Relaxed structures from a DFT study of these cases:
- a 2-atom Pd cluster on bare TaC(100)
- a single Pd adatom on bare TaC(100)
- a 3-atom Pd cluster on bare TaC(100)
- a 4-atom Pd cluster on bare TaC(100)
- a 5-atom Pd cluster on bare TaC(100)
- a 6-atom Pd cluster on bare TaC(100)

They can include metastable forms and reference structures, such as a clean host or a free molecule. Learned potentials proposed many of the starting structures, and made any amorphous part.

A slab (C52PdTa52), relaxed in r2SCAN+rVV10 with the first 52 atoms held:
105
Lattice="11.3545 0 0 0 11.3545 0 0 0 25.2" pbc="T T F"
C 0 0 2
Ta 2.184 0.437 2
C 4.367 0.873 2
Ta 6.551 1.31 2
C 8.734 1.747 2
Ta 10.918 2.184 2
C 1.747 2.62 2
Ta 3.93 3.057 2
C 6.114 3.494 2
Ta 8.298 3.93 2
C 10.481 4.367 2
Ta 1.31 4.804 2
C 3.494 5.24 2
Ta 5.677 5.677 2
C 7.861 6.114 2
Ta 10.044 6.551 2
C 0.873 6.987 2
Ta 3.057 7.424 2
C 5.24 7.861 2
Ta 7.424 8.298 2
C 9.608 8.734 2
Ta 0.437 9.171 2
C 2.62 9.608 2
Ta 4.804 10.044 2
C 6.987 10.481 2
Ta 9.171 10.918 2
Ta 0 0 4.227
C 2.184 0.437 4.227
Ta 4.367 0.873 4.227
C 6.551 1.31 4.227
Ta 8.734 1.747 4.227
C 10.918 2.184 4.227
Ta 1.747 2.62 4.227
C 3.93 3.057 4.227
Ta 6.114 3.494 4.227
C 8.298 3.93 4.227
Ta 10.481 4.367 4.227
C 1.31 4.804 4.227
Ta 3.494 5.24 4.227
C 5.677 5.677 4.227
Ta 7.861 6.114 4.227
C 10.044 6.551 4.227
Ta 0.873 6.987 4.227
C 3.057 7.424 4.227
Ta 5.24 7.861 4.227
C 7.424 8.298 4.227
Ta 9.608 8.734 4.227
C 0.437 9.171 4.227
Ta 2.62 9.608 4.227
C 4.804 10.044 4.227
Ta 6.987 10.481 4.227
C 9.171 10.918 4.227
Ta 2.181 0.439 6.402
Ta 6.551 1.313 6.395
Ta 10.921 2.185 6.399
Ta 3.927 3.055 6.404
Ta 8.296 3.934 6.406
Ta 1.311 4.8 6.401
Ta 5.68 5.682 6.411
Ta 10.039 6.562 6.411
Ta 3.06 7.423 6.406
Ta 7.425 8.299 6.423
Ta 0.439 9.17 6.395
Ta 4.818 10.044 6.412
Ta 9.164 10.905 6.413
C 11.352 -0.001 6.475
C 4.366 0.873 6.478
C 8.737 1.746 6.473
C 1.746 2.62 6.475
C 6.111 3.494 6.473
C 10.48 4.37 6.476
C 3.494 5.239 6.477
C 7.861 6.114 6.481
C 0.875 6.985 6.475
C 5.241 7.861 6.481
C 9.611 8.735 6.5
C 2.624 9.61 6.473
C 6.987 10.484 6.5
Ta 0 0.007 8.547
Ta 8.743 1.757 8.544
Ta 1.744 2.62 8.548
Ta 6.109 3.486 8.544
Ta 10.484 4.368 8.548
Ta 0.884 6.978 8.547
Ta 2.615 9.611 8.542
Ta 4.357 0.872 8.55
Ta 3.495 5.233 8.55
Ta 7.86 6.074 8.562
Ta 5.204 7.85 8.562
C 7.405 8.268 8.611
Ta 9.659 8.735 8.598
Ta 6.977 10.531 8.598
C 2.188 0.438 8.727
C 6.551 1.308 8.733
C 10.919 2.179 8.727
C 3.93 3.059 8.725
C 8.299 3.923 8.739
C 1.308 4.803 8.727
C 5.673 5.673 8.728
C 10.046 6.543 8.721
C 3.05 7.423 8.738
C 0.435 9.172 8.734
C 4.798 10.046 8.72
C 9.179 10.926 8.706
Pd 7.614 8.581 10.563

A slab (C52PdTa52), relaxed in r2SCAN+rVV10 with the first 52 atoms held:
105
Lattice="11.3545 0 0 0 11.3545 0 0 0 25.2" pbc="T T F"
C 0 0 2
Ta 2.184 0.437 2
C 4.367 0.873 2
Ta 6.551 1.31 2
C 8.734 1.747 2
Ta 10.918 2.184 2
C 1.747 2.62 2
Ta 3.93 3.057 2
C 6.114 3.494 2
Ta 8.298 3.93 2
C 10.481 4.367 2
Ta 1.31 4.804 2
C 3.494 5.24 2
Ta 5.677 5.677 2
C 7.861 6.114 2
Ta 10.044 6.551 2
C 0.873 6.987 2
Ta 3.057 7.424 2
C 5.24 7.861 2
Ta 7.424 8.298 2
C 9.608 8.734 2
Ta 0.437 9.171 2
C 2.62 9.608 2
Ta 4.804 10.044 2
C 6.987 10.481 2
Ta 9.171 10.918 2
Ta 0 0 4.227
C 2.184 0.437 4.227
Ta 4.367 0.873 4.227
C 6.551 1.31 4.227
Ta 8.734 1.747 4.227
C 10.918 2.184 4.227
Ta 1.747 2.62 4.227
C 3.93 3.057 4.227
Ta 6.114 3.494 4.227
C 8.298 3.93 4.227
Ta 10.481 4.367 4.227
C 1.31 4.804 4.227
Ta 3.494 5.24 4.227
C 5.677 5.677 4.227
Ta 7.861 6.114 4.227
C 10.044 6.551 4.227
Ta 0.873 6.987 4.227
C 3.057 7.424 4.227
Ta 5.24 7.861 4.227
C 7.424 8.298 4.227
Ta 9.608 8.734 4.227
C 0.437 9.171 4.227
Ta 2.62 9.608 4.227
C 4.804 10.044 4.227
Ta 6.987 10.481 4.227
C 9.171 10.918 4.227
Ta 2.183 0.438 6.404
Ta 6.553 1.306 6.403
Ta 10.921 2.19 6.413
Ta 3.924 3.064 6.413
Ta 8.298 3.93 6.404
Ta 1.311 4.805 6.42
Ta 5.678 5.677 6.399
Ta 10.056 6.548 6.414
Ta 3.051 7.413 6.414
Ta 7.421 8.301 6.403
Ta 0.436 9.172 6.399
Ta 4.808 10.046 6.402
Ta 9.167 10.915 6.404
C 11.352 0.001 6.473
C 4.367 0.875 6.476
C 8.735 1.746 6.476
C 1.747 2.62 6.487
C 6.114 3.491 6.474
C 10.481 4.367 6.488
C 3.496 5.241 6.497
C 7.863 6.116 6.473
C 0.873 6.99 6.497
C 5.239 7.861 6.475
C 9.607 8.733 6.476
C 2.623 9.607 6.473
C 6.987 10.481 6.474
Ta 4.371 0.875 8.549
Ta 6.122 3.486 8.546
Ta 7.854 6.119 8.543
Ta 5.239 7.867 8.549
Ta 2.628 9.616 8.545
Ta 6.986 10.481 8.549
Ta 11.349 11.347 8.544
Ta 8.736 1.74 8.55
Ta 1.749 2.579 8.571
Ta 10.441 4.36 8.573
C 1.302 4.789 8.592
Ta 3.54 5.242 8.589
Ta 0.867 7.034 8.59
Ta 9.6 8.732 8.55
C 2.185 0.432 8.739
C 6.547 1.309 8.727
C 10.914 2.18 8.725
C 3.934 3.051 8.722
C 8.293 3.929 8.738
C 5.677 5.678 8.735
C 10.039 6.554 8.72
C 3.063 7.43 8.715
C 7.428 8.298 8.727
C 0.436 9.171 8.735
C 4.805 10.04 8.727
C 9.171 10.921 8.727
Pd 1.39 4.942 10.557

A slab (C52PdTa52), relaxed in RPBE with the first 52 atoms held:
105
Lattice="11.3545 0 0 0 11.3545 0 0 0 25.2" pbc="T T F"
C 0 0 2
Ta 2.184 0.437 2
C 4.367 0.873 2
Ta 6.551 1.31 2
C 8.734 1.747 2
Ta 10.918 2.184 2
C 1.747 2.62 2
Ta 3.93 3.057 2
C 6.114 3.494 2
Ta 8.298 3.93 2
C 10.481 4.367 2
Ta 1.31 4.804 2
C 3.494 5.24 2
Ta 5.677 5.677 2
C 7.861 6.114 2
Ta 10.044 6.551 2
C 0.873 6.987 2
Ta 3.057 7.424 2
C 5.24 7.861 2
Ta 7.424 8.298 2
C 9.608 8.734 2
Ta 0.437 9.171 2
C 2.62 9.608 2
Ta 4.804 10.044 2
C 6.987 10.481 2
Ta 9.171 10.918 2
Ta 0 0 4.227
C 2.184 0.437 4.227
Ta 4.367 0.873 4.227
C 6.551 1.31 4.227
Ta 8.734 1.747 4.227
C 10.918 2.184 4.227
Ta 1.747 2.62 4.227
C 3.93 3.057 4.227
Ta 6.114 3.494 4.227
C 8.298 3.93 4.227
Ta 10.481 4.367 4.227
C 1.31 4.804 4.227
Ta 3.494 5.24 4.227
C 5.677 5.677 4.227
Ta 7.861 6.114 4.227
C 10.044 6.551 4.227
Ta 0.873 6.987 4.227
C 3.057 7.424 4.227
Ta 5.24 7.861 4.227
C 7.424 8.298 4.227
Ta 9.608 8.734 4.227
C 0.437 9.171 4.227
Ta 2.62 9.608 4.227
C 4.804 10.044 4.227
Ta 6.987 10.481 4.227
C 9.171 10.918 4.227
Ta 2.181 0.438 6.439
Ta 6.551 1.311 6.434
Ta 10.92 2.186 6.438
Ta 3.929 3.055 6.44
Ta 8.297 3.931 6.444
Ta 1.311 4.802 6.439
Ta 5.679 5.682 6.448
Ta 10.04 6.556 6.448
Ta 3.058 7.424 6.444
Ta 7.424 8.298 6.44
Ta 0.438 9.17 6.435
Ta 4.812 10.043 6.449
Ta 9.167 10.911 6.449
C 11.353 0 6.502
C 4.367 0.873 6.503
C 8.736 1.746 6.5
C 1.747 2.62 6.501
C 6.112 3.494 6.499
C 10.481 4.369 6.501
C 3.494 5.24 6.502
C 7.861 6.115 6.514
C 0.874 6.985 6.5
C 5.242 7.861 6.513
C 9.608 8.735 6.524
C 2.622 9.61 6.498
C 6.987 10.481 6.524
Ta 0.001 0.004 8.605
Ta 4.361 0.874 8.607
Ta 8.74 1.753 8.602
Ta 1.746 2.62 8.605
Ta 6.11 3.489 8.601
Ta 10.484 4.366 8.605
Ta 3.493 5.236 8.607
Ta 7.862 6.082 8.629
Ta 0.88 6.982 8.603
Ta 5.209 7.855 8.629
Ta 9.643 8.736 8.647
Ta 2.616 9.611 8.6
Ta 6.981 10.516 8.647
C 7.417 8.287 8.678
C 2.187 0.438 8.798
C 6.55 1.312 8.807
C 10.919 2.18 8.799
C 3.93 3.06 8.797
C 8.299 3.926 8.809
C 1.307 4.803 8.798
C 5.673 5.673 8.792
C 10.048 6.544 8.788
C 3.052 7.423 8.809
C 0.438 9.172 8.807
C 4.798 10.048 8.787
C 9.177 10.924 8.781
Pd 7.506 8.421 10.69

A slab (C52PdTa52), relaxed in PBEsol with the first 52 atoms held:
105
Lattice="11.3545 0 0 0 11.3545 0 0 0 25.2" pbc="T T F"
C 0 0 2
Ta 2.184 0.437 2
C 4.367 0.873 2
Ta 6.551 1.31 2
C 8.734 1.747 2
Ta 10.918 2.184 2
C 1.747 2.62 2
Ta 3.93 3.057 2
C 6.114 3.494 2
Ta 8.298 3.93 2
C 10.481 4.367 2
Ta 1.31 4.804 2
C 3.494 5.24 2
Ta 5.677 5.677 2
C 7.861 6.114 2
Ta 10.044 6.551 2
C 0.873 6.987 2
Ta 3.057 7.424 2
C 5.24 7.861 2
Ta 7.424 8.298 2
C 9.608 8.734 2
Ta 0.437 9.171 2
C 2.62 9.608 2
Ta 4.804 10.044 2
C 6.987 10.481 2
Ta 9.171 10.918 2
Ta 0 0 4.227
C 2.184 0.437 4.227
Ta 4.367 0.873 4.227
C 6.551 1.31 4.227
Ta 8.734 1.747 4.227
C 10.918 2.184 4.227
Ta 1.747 2.62 4.227
C 3.93 3.057 4.227
Ta 6.114 3.494 4.227
C 8.298 3.93 4.227
Ta 10.481 4.367 4.227
C 1.31 4.804 4.227
Ta 3.494 5.24 4.227
C 5.677 5.677 4.227
Ta 7.861 6.114 4.227
C 10.044 6.551 4.227
Ta 0.873 6.987 4.227
C 3.057 7.424 4.227
Ta 5.24 7.861 4.227
C 7.424 8.298 4.227
Ta 9.608 8.734 4.227
C 0.437 9.171 4.227
Ta 2.62 9.608 4.227
C 4.804 10.044 4.227
Ta 6.987 10.481 4.227
C 9.171 10.918 4.227
Ta 2.181 0.439 6.393
Ta 6.551 1.313 6.387
Ta 10.921 2.185 6.391
Ta 3.927 3.055 6.395
Ta 8.296 3.933 6.397
Ta 1.311 4.8 6.393
Ta 5.68 5.682 6.401
Ta 10.039 6.561 6.401
Ta 3.06 7.423 6.397
Ta 7.425 8.299 6.412
Ta 0.439 9.17 6.387
Ta 4.817 10.044 6.402
Ta 9.164 10.906 6.404
C 11.352 0 6.458
C 4.366 0.873 6.461
C 8.737 1.746 6.457
C 1.746 2.62 6.458
C 6.111 3.495 6.457
C 10.48 4.37 6.459
C 3.494 5.239 6.46
C 7.861 6.114 6.466
C 0.875 6.984 6.458
C 5.24 7.861 6.465
C 9.611 8.735 6.482
C 2.624 9.61 6.456
C 6.987 10.484 6.481
Ta 0 0.006 8.524
Ta 4.357 0.872 8.527
Ta 8.743 1.756 8.521
Ta 1.744 2.619 8.526
Ta 6.109 3.487 8.521
Ta 10.483 4.367 8.525
Ta 3.494 5.233 8.527
Ta 7.861 6.074 8.542
Ta 0.882 6.978 8.524
Ta 5.204 7.85 8.542
Ta 2.615 9.611 8.519
C 7.405 8.269 8.583
Ta 9.658 8.735 8.573
Ta 6.976 10.53 8.573
C 2.188 0.437 8.702
C 6.55 1.309 8.708
C 10.919 2.179 8.702
C 3.93 3.059 8.701
C 8.299 3.922 8.713
C 1.307 4.802 8.702
C 5.671 5.672 8.702
C 10.047 6.542 8.698
C 3.049 7.423 8.712
C 0.436 9.171 8.708
C 4.798 10.047 8.696
C 9.179 10.926 8.687
Pd 7.595 8.554 10.51

A slab (C52Pd2Ta52), relaxed in r2SCAN+rVV10 with the first 52 atoms held:
106
Lattice="11.3545 0 0 0 11.3545 0 0 0 25.2" pbc="T T F"
C 0 0 2
Ta 2.184 0.437 2
C 4.367 0.873 2
Ta 6.551 1.31 2
C 8.734 1.747 2
Ta 10.918 2.184 2
C 1.747 2.62 2
Ta 3.93 3.057 2
C 6.114 3.494 2
Ta 8.298 3.93 2
C 10.481 4.367 2
Ta 1.31 4.804 2
C 3.494 5.24 2
Ta 5.677 5.677 2
C 7.861 6.114 2
Ta 10.044 6.551 2
C 0.873 6.987 2
Ta 3.057 7.424 2
C 5.24 7.861 2
Ta 7.424 8.298 2
C 9.608 8.734 2
Ta 0.437 9.171 2
C 2.62 9.608 2
Ta 4.804 10.044 2
C 6.987 10.481 2
Ta 9.171 10.918 2
Ta 0 0 4.227
C 2.184 0.437 4.227
Ta 4.367 0.873 4.227
C 6.551 1.31 4.227
Ta 8.734 1.747 4.227
C 10.918 2.184 4.227
Ta 1.747 2.62 4.227
C 3.93 3.057 4.227
Ta 6.114 3.494 4.227
C 8.298 3.93 4.227
Ta 10.481 4.367 4.227
C 1.31 4.804 4.227
Ta 3.494 5.24 4.227
C 5.677 5.677 4.227
Ta 7.861 6.114 4.227
C 10.044 6.551 4.227
Ta 0.873 6.987 4.227
C 3.057 7.424 4.227
Ta 5.24 7.861 4.227
C 7.424 8.298 4.227
Ta 9.608 8.734 4.227
C 0.437 9.171 4.227
Ta 2.62 9.608 4.227
C 4.804 10.044 4.227
Ta 6.987 10.481 4.227
C 9.171 10.918 4.227
Ta 2.186 0.434 6.406
Ta 6.548 1.312 6.398
Ta 10.918 2.184 6.397
Ta 3.934 3.056 6.399
Ta 8.295 3.936 6.405
Ta 1.3 4.811 6.397
Ta 5.679 5.675 6.396
Ta 10.053 6.565 6.446
Ta 3.045 7.428 6.397
Ta 7.435 8.295 6.398
Ta 0.428 9.16 6.443
Ta 4.801 10.047 6.396
Ta 9.181 10.913 6.397
C 0.005 0 6.481
C 4.369 0.875 6.473
C 8.733 1.748 6.474
C 1.748 2.622 6.473
C 6.113 3.494 6.473
C 10.476 4.37 6.48
C 3.492 5.24 6.477
C 7.862 6.114 6.48
C 0.88 6.982 6.519
C 5.24 7.861 6.472
C 9.6 8.742 6.519
C 2.618 9.61 6.481
C 6.988 10.483 6.476
Ta 4.365 0.882 8.547
Ta 8.728 1.742 8.543
Ta 1.753 2.627 8.542
Ta 6.115 3.487 8.547
Ta 3.511 5.232 8.546
Ta 5.24 7.861 8.536
Ta 6.97 10.491 8.546
Ta 0.012 0.047 8.566
Ta 10.468 4.324 8.562
Ta 7.827 6.091 8.562
C 10.015 6.515 8.602
Ta 0.938 6.944 8.641
Ta 9.543 8.779 8.641
C 0.463 9.204 8.595
Ta 2.656 9.632 8.565
C 2.192 0.443 8.721
C 6.554 1.313 8.725
C 10.918 2.184 8.747
C 3.927 3.055 8.724
C 8.288 3.926 8.721
C 1.313 4.801 8.725
C 5.665 5.676 8.734
C 3.06 7.422 8.723
C 7.42 8.301 8.725
C 4.815 10.047 8.734
C 9.168 10.921 8.725
Pd 10.206 6.765 10.568
Pd 0.315 9.015 10.563

A slab (C52Pd2Ta52), relaxed in RPBE with the first 52 atoms held:
106
Lattice="11.3545 0 0 0 11.3545 0 0 0 25.2" pbc="T T F"
C 0 0 2
Ta 2.184 0.437 2
C 4.367 0.873 2
Ta 6.551 1.31 2
C 8.734 1.747 2
Ta 10.918 2.184 2
C 1.747 2.62 2
Ta 3.93 3.057 2
C 6.114 3.494 2
Ta 8.298 3.93 2
C 10.481 4.367 2
Ta 1.31 4.804 2
C 3.494 5.24 2
Ta 5.677 5.677 2
C 7.861 6.114 2
Ta 10.044 6.551 2
C 0.873 6.987 2
Ta 3.057 7.424 2
C 5.24 7.861 2
Ta 7.424 8.298 2
C 9.608 8.734 2
Ta 0.437 9.171 2
C 2.62 9.608 2
Ta 4.804 10.044 2
C 6.987 10.481 2
Ta 9.171 10.918 2
Ta 0 0 4.227
C 2.184 0.437 4.227
Ta 4.367 0.873 4.227
C 6.551 1.31 4.227
Ta 8.734 1.747 4.227
C 10.918 2.184 4.227
Ta 1.747 2.62 4.227
C 3.93 3.057 4.227
Ta 6.114 3.494 4.227
C 8.298 3.93 4.227
Ta 10.481 4.367 4.227
C 1.31 4.804 4.227
Ta 3.494 5.24 4.227
C 5.677 5.677 4.227
Ta 7.861 6.114 4.227
C 10.044 6.551 4.227
Ta 0.873 6.987 4.227
C 3.057 7.424 4.227
Ta 5.24 7.861 4.227
C 7.424 8.298 4.227
Ta 9.608 8.734 4.227
C 0.437 9.171 4.227
Ta 2.62 9.608 4.227
C 4.804 10.044 4.227
Ta 6.987 10.481 4.227
C 9.171 10.918 4.227
Ta 2.184 0.432 6.442
Ta 6.547 1.312 6.433
Ta 10.918 2.183 6.432
Ta 3.934 3.055 6.433
Ta 8.297 3.935 6.442
Ta 1.304 4.81 6.434
Ta 5.68 5.675 6.432
Ta 3.048 7.427 6.436
Ta 7.433 8.295 6.436
Ta 4.801 10.047 6.432
Ta 9.177 10.912 6.435
C 4.367 0.874 6.5
C 8.732 1.746 6.499
C 1.749 2.621 6.499
C 6.114 3.493 6.5
C 10.479 4.369 6.509
C 3.494 5.239 6.503
C 7.863 6.114 6.509
Ta 10.051 6.56 6.465
C 0.877 6.985 6.544
C 5.24 7.861 6.497
C 9.603 8.737 6.544
Ta 0.43 9.161 6.465
C 2.618 9.608 6.509
C 6.987 10.482 6.503
C 0.003 11.353 6.508
Ta 0.009 0.039 8.621
Ta 4.367 0.879 8.604
Ta 8.728 1.743 8.598
Ta 1.753 2.623 8.598
Ta 6.114 3.488 8.604
Ta 10.472 4.328 8.621
Ta 3.507 5.233 8.602
Ta 7.829 6.097 8.623
Ta 5.241 7.861 8.592
Ta 2.653 9.625 8.623
Ta 6.975 10.489 8.602
C 10.025 6.526 8.676
Ta 0.926 6.949 8.693
Ta 9.555 8.772 8.693
C 0.456 9.195 8.676
C 2.191 0.441 8.792
C 6.554 1.313 8.796
C 10.918 2.183 8.818
C 3.927 3.054 8.796
C 8.29 3.926 8.792
C 1.314 4.798 8.793
C 5.667 5.676 8.807
C 3.062 7.421 8.793
C 7.419 8.3 8.793
C 4.814 10.046 8.807
C 9.167 10.923 8.795
Pd 10.156 6.708 10.69
Pd 0.327 9.014 10.69

A slab (C52Pd2Ta52), relaxed in PBEsol with the first 52 atoms held:
106
Lattice="11.3545 0 0 0 11.3545 0 0 0 25.2" pbc="T T F"
C 0 0 2
Ta 2.184 0.437 2
C 4.367 0.873 2
Ta 6.551 1.31 2
C 8.734 1.747 2
Ta 10.918 2.184 2
C 1.747 2.62 2
Ta 3.93 3.057 2
C 6.114 3.494 2
Ta 8.298 3.93 2
C 10.481 4.367 2
Ta 1.31 4.804 2
C 3.494 5.24 2
Ta 5.677 5.677 2
C 7.861 6.114 2
Ta 10.044 6.551 2
C 0.873 6.987 2
Ta 3.057 7.424 2
C 5.24 7.861 2
Ta 7.424 8.298 2
C 9.608 8.734 2
Ta 0.437 9.171 2
C 2.62 9.608 2
Ta 4.804 10.044 2
C 6.987 10.481 2
Ta 9.171 10.918 2
Ta 0 0 4.227
C 2.184 0.437 4.227
Ta 4.367 0.873 4.227
C 6.551 1.31 4.227
Ta 8.734 1.747 4.227
C 10.918 2.184 4.227
Ta 1.747 2.62 4.227
C 3.93 3.057 4.227
Ta 6.114 3.494 4.227
C 8.298 3.93 4.227
Ta 10.481 4.367 4.227
C 1.31 4.804 4.227
Ta 3.494 5.24 4.227
C 5.677 5.677 4.227
Ta 7.861 6.114 4.227
C 10.044 6.551 4.227
Ta 0.873 6.987 4.227
C 3.057 7.424 4.227
Ta 5.24 7.861 4.227
C 7.424 8.298 4.227
Ta 9.608 8.734 4.227
C 0.437 9.171 4.227
Ta 2.62 9.608 4.227
C 4.804 10.044 4.227
Ta 6.987 10.481 4.227
C 9.171 10.918 4.227
Ta 2.184 0.433 6.397
Ta 6.545 1.313 6.39
Ta 10.918 2.184 6.389
Ta 3.935 3.055 6.39
Ta 8.296 3.936 6.397
Ta 1.302 4.811 6.39
Ta 5.681 5.676 6.388
Ta 10.054 6.563 6.429
Ta 3.047 7.429 6.391
Ta 7.434 8.295 6.39
Ta 0.428 9.16 6.429
Ta 4.8 10.048 6.389
Ta 9.179 10.912 6.39
C 0.003 -0.001 6.466
C 4.366 0.875 6.457
C 8.732 1.747 6.456
C 1.749 2.621 6.457
C 6.114 3.494 6.457
C 10.478 4.368 6.465
C 3.495 5.24 6.459
C 7.863 6.114 6.465
C 0.881 6.983 6.496
C 5.24 7.862 6.455
C 9.6 8.739 6.496
C 2.618 9.609 6.466
C 6.987 10.483 6.459
Ta 0.01 0.045 8.544
Ta 4.365 0.881 8.525
Ta 8.727 1.743 8.519
Ta 1.753 2.626 8.52
Ta 6.115 3.488 8.524
Ta 10.47 4.324 8.542
Ta 3.51 5.232 8.523
Ta 7.825 6.093 8.543
Ta 5.241 7.861 8.514
Ta 2.656 9.631 8.545
Ta 6.971 10.491 8.523
C 10.017 6.518 8.579
Ta 0.94 6.943 8.609
Ta 9.541 8.781 8.609
C 0.462 9.203 8.575
C 2.192 0.442 8.699
C 6.553 1.314 8.701
C 10.918 2.184 8.722
C 3.927 3.055 8.7
C 8.289 3.927 8.698
C 1.313 4.8 8.7
C 5.666 5.676 8.711
C 3.062 7.422 8.7
C 7.419 8.302 8.7
C 4.814 10.047 8.711
C 9.167 10.924 8.701
Pd 10.194 6.758 10.519
Pd 0.307 8.996 10.519

A slab (C52Pd3Ta52), relaxed in r2SCAN+rVV10 with the first 52 atoms held:
107
Lattice="11.3545 0 0 0 11.3545 0 0 0 25.2" pbc="T T F"
C 0 0 2
Ta 2.184 0.437 2
C 4.367 0.873 2
Ta 6.551 1.31 2
C 8.734 1.747 2
Ta 10.918 2.184 2
C 1.747 2.62 2
Ta 3.93 3.057 2
C 6.114 3.494 2
Ta 8.298 3.93 2
C 10.481 4.367 2
Ta 1.31 4.804 2
C 3.494 5.24 2
Ta 5.677 5.677 2
C 7.861 6.114 2
Ta 10.044 6.551 2
C 0.873 6.987 2
Ta 3.057 7.424 2
C 5.24 7.861 2
Ta 7.424 8.298 2
C 9.608 8.734 2
Ta 0.437 9.171 2
C 2.62 9.608 2
Ta 4.804 10.044 2
C 6.987 10.481 2
Ta 9.171 10.918 2
Ta 0 0 4.227
C 2.184 0.437 4.227
Ta 4.367 0.873 4.227
C 6.551 1.31 4.227
Ta 8.734 1.747 4.227
C 10.918 2.184 4.227
Ta 1.747 2.62 4.227
C 3.93 3.057 4.227
Ta 6.114 3.494 4.227
C 8.298 3.93 4.227
Ta 10.481 4.367 4.227
C 1.31 4.804 4.227
Ta 3.494 5.24 4.227
C 5.677 5.677 4.227
Ta 7.861 6.114 4.227
C 10.044 6.551 4.227
Ta 0.873 6.987 4.227
C 3.057 7.424 4.227
Ta 5.24 7.861 4.227
C 7.424 8.298 4.227
Ta 9.608 8.734 4.227
C 0.437 9.171 4.227
Ta 2.62 9.608 4.227
C 4.804 10.044 4.227
Ta 6.987 10.481 4.227
C 9.171 10.918 4.227
Ta 2.181 0.429 6.391
Ta 6.551 1.312 6.394
Ta 10.915 2.182 6.392
Ta 3.934 3.059 6.396
Ta 8.294 3.932 6.404
Ta 1.306 4.818 6.395
Ta 5.676 5.679 6.4
Ta 10.059 6.56 6.427
Ta 3.038 7.429 6.426
Ta 7.433 8.292 6.398
Ta 4.794 10.039 6.398
Ta 9.175 10.917 6.393
C 4.368 0.874 6.474
C 8.732 1.747 6.472
C 1.746 2.621 6.473
C 6.114 3.493 6.473
C 10.478 4.366 6.483
C 3.495 5.241 6.479
C 7.864 6.112 6.482
C 0.875 6.976 6.521
C 5.238 7.859 6.481
C 9.604 8.741 6.506
Ta 0.441 9.15 6.453
C 2.621 9.614 6.507
C 6.985 10.481 6.474
C 0.001 11.351 6.48
Ta 4.374 0.89 8.544
Ta 8.725 1.738 8.542
Ta 1.749 2.617 8.537
Ta 6.123 3.488 8.547
Ta 6.97 10.489 8.543
Ta 11.347 0.038 8.563
Ta 10.471 4.316 8.563
Ta 3.522 5.199 8.558
Ta 7.839 6.096 8.563
C 10.022 6.521 8.61
C 3.086 7.398 8.611
Ta 5.269 7.855 8.558
Ta 9.542 8.79 8.612
C 0.431 9.213 8.599
Ta 2.658 9.683 8.616
C 2.19 0.441 8.725
C 6.552 1.31 8.724
C 10.917 2.187 8.744
C 3.929 3.046 8.732
C 8.29 3.927 8.722
C 1.31 4.794 8.716
C 5.674 5.668 8.733
Ta 0.887 6.916 8.682
C 7.421 8.299 8.74
C 4.812 10.046 8.727
C 9.165 10.926 8.724
Pd 10.241 6.779 10.581
Pd 2.78 7.585 10.582
Pd 0.459 8.991 10.575

A slab (C52Pd3Ta52), relaxed in r2SCAN+rVV10 with the first 52 atoms held:
107
Lattice="11.3545 0 0 0 11.3545 0 0 0 25.2" pbc="T T F"
C 0 0 2
Ta 2.184 0.437 2
C 4.367 0.873 2
Ta 6.551 1.31 2
C 8.734 1.747 2
Ta 10.918 2.184 2
C 1.747 2.62 2
Ta 3.93 3.057 2
C 6.114 3.494 2
Ta 8.298 3.93 2
C 10.481 4.367 2
Ta 1.31 4.804 2
C 3.494 5.24 2
Ta 5.677 5.677 2
C 7.861 6.114 2
Ta 10.044 6.551 2
C 0.873 6.987 2
Ta 3.057 7.424 2
C 5.24 7.861 2
Ta 7.424 8.298 2
C 9.608 8.734 2
Ta 0.437 9.171 2
C 2.62 9.608 2
Ta 4.804 10.044 2
C 6.987 10.481 2
Ta 9.171 10.918 2
Ta 0 0 4.227
C 2.184 0.437 4.227
Ta 4.367 0.873 4.227
C 6.551 1.31 4.227
Ta 8.734 1.747 4.227
C 10.918 2.184 4.227
Ta 1.747 2.62 4.227
C 3.93 3.057 4.227
Ta 6.114 3.494 4.227
C 8.298 3.93 4.227
Ta 10.481 4.367 4.227
C 1.31 4.804 4.227
Ta 3.494 5.24 4.227
C 5.677 5.677 4.227
Ta 7.861 6.114 4.227
C 10.044 6.551 4.227
Ta 0.873 6.987 4.227
C 3.057 7.424 4.227
Ta 5.24 7.861 4.227
C 7.424 8.298 4.227
Ta 9.608 8.734 4.227
C 0.437 9.171 4.227
Ta 2.62 9.608 4.227
C 4.804 10.044 4.227
Ta 6.987 10.481 4.227
C 9.171 10.918 4.227
Ta 2.2 0.432 6.398
Ta 6.55 1.31 6.443
Ta 10.902 2.188 6.397
Ta 3.94 3.053 6.383
Ta 8.291 3.916 6.436
Ta 1.301 4.806 6.394
Ta 5.684 5.673 6.4
Ta 10.046 6.543 6.401
Ta 3.056 7.431 6.4
Ta 7.417 8.304 6.399
Ta 0.446 9.169 6.395
Ta 4.81 10.057 6.433
Ta 9.163 10.923 6.383
C 0.005 0 6.473
C 4.365 0.879 6.51
C 8.736 1.741 6.509
C 1.743 2.62 6.473
C 6.109 3.496 6.506
C 10.477 4.366 6.478
C 3.49 5.242 6.474
C 7.863 6.112 6.477
C 0.874 6.987 6.473
C 5.238 7.863 6.477
C 9.611 8.732 6.473
C 2.625 9.608 6.478
C 6.992 10.479 6.507
Ta 1.734 2.624 8.537
Ta 3.477 5.244 8.54
Ta 0.874 6.987 8.547
Ta 9.624 8.73 8.54
Ta 0.014 11.351 8.537
Ta 4.309 0.91 8.624
C 6.551 1.31 8.598
Ta 8.793 1.71 8.624
Ta 6.063 3.541 8.619
C 8.329 3.972 8.62
Ta 10.507 4.387 8.56
Ta 7.872 6.152 8.555
Ta 5.23 7.823 8.556
Ta 2.595 9.588 8.56
C 4.773 10.003 8.618
Ta 7.038 10.434 8.62
C 2.173 0.438 8.73
C 10.929 2.182 8.73
C 3.927 3.06 8.717
C 1.32 4.808 8.732
C 5.674 5.679 8.743
C 10.05 6.555 8.722
C 3.052 7.42 8.723
C 7.427 8.296 8.743
C 0.427 9.167 8.732
C 9.175 10.915 8.717
Pd 6.549 1.307 10.586
Pd 8.063 3.565 10.569
Pd 5.036 10.405 10.568
